NbV2Si6 [C222] by HISS => calculated energy gap 0.00 eV